| Compound | Symmetry | Functional | Remark | Formation energy [eV/atom] |
|---|---|---|---|---|
| cesium indium iodide (CsInI₂) | C2/c | LDA | doubtful: it relaxed to a cell whose proportions differ from the given one's by over 8% | -1.19 |
| ordered In$_{0.5}$Ga$_{0.5}$Sb | I$\bar{4}$2d, no. 122 | HSE | - | -0.23 |